Computed values

crystal, symmetry, system, method, remark, result
rhombohedral WZrC₂, R3̄m, -, LDA, -, density of states within about 0.2 eV of the Fermi energy 0.283 states/eV per atom; average Fermi velocity 6.082 10⁵ m/s
Zn3Bi2, Pn-3m, at 6 GPa, PW91, doubtful, density of states within about 0.2 eV of the Fermi energy 0.253 states/eV per atom
monoclinic CrFeCo₂N₄, Cm, -, SCAN, -, density of states within about 0.2 eV of the Fermi energy 0.679 states/eV per atom
PVO3, P4mm, at 5 GPa, PBEsol, doubtful, density of states within about 0.2 eV of the Fermi energy 0.393 states/eV per atom; largest single-site spin moment (m_max) 1.118 μ_B
RbWO3, Pm-3m, -, r2SCAN, -, density of states within about 0.2 eV of the Fermi energy 0.209 states/eV per atom
tetragonal LaNiSi, I4₁md, "-4.5% biaxial strain in the (001) plane, other dimensions held", PBEsol, -, "density of states within about 0.2 eV of the Fermi energy 0.735 states/eV per atom; energy relative to the unstrained structure 62.24 meV per atom; average in-plane normal stress (+ tensile, − compressive) -12.20 GPa"
hexagonal ZrScInC, P6̄m2, "-3% biaxial strain in the (10-10) plane, other dimensions held", r2SCAN, -, "density of states within about 0.2 eV of the Fermi energy 0.523 states/eV per atom; energy relative to the unstrained structure 30.29 meV per atom; average in-plane normal stress (+ tensile, − compressive) -9.240 GPa"
tetragonal CoNiSi₄, P4/mmm, +1% uniaxial strain along [001], r2SCAN, -, density of states within about 0.2 eV of the Fermi energy 0.186 states/eV per atom
rhombohedral Ca₂P, R3̄m, -, LDA, -, density of states within about 0.2 eV of the Fermi energy 0.639 states/eV per atom; average Fermi velocity 2.838 10⁵ m/s
Nb2CN, P4/nmm, +3% uniaxial strain along [001], PBEsol, -, density of states within about 0.2 eV of the Fermi energy 0.456 states/eV per atom
orthorhombic ordered CoGe₀.₅Si₀.₅, Pmc2₁, on the lattice of Pd2GeSi, PBE, doubtful, density of states within about 0.2 eV of the Fermi energy 0.874 states/eV per atom
cubic perovskite KBiO₃, -, -, PBEsol, -, density of states within about 0.2 eV of the Fermi energy 0.373 states/eV per atom; Hill-averaged shear modulus G_H 71.11 GPa; Young's modulus (Voigt–Reuss–Hill average) 170.7 GPa; C11 245.3 GPa; C12 19.61 GPa; C44 51.74 GPa
cubic GdCo₂, F4̄3m, -, LDA, -, density of states within about 0.2 eV of the Fermi energy 1.350 states/eV per atom; largest single-site spin moment (m_max) 6.891 μ_B
tetragonal V₂O₅, I4/mmm, on the lattice of Ta2O5, r2SCAN, -, density of states within about 0.2 eV of the Fermi energy 0.359 states/eV per atom
monoclinic Ni₂Cu₅, C2/m, "-3% biaxial strain in the (001) plane, other dimensions held", PBEsol, -, density of states within about 0.2 eV of the Fermi energy 0.556 states/eV per atom
Pt4Ni2Ge2Si, Amm2, "-3% biaxial strain in the (001) plane, other dimensions held", rSCAN, -, density of states within about 0.2 eV of the Fermi energy 0.202 states/eV per atom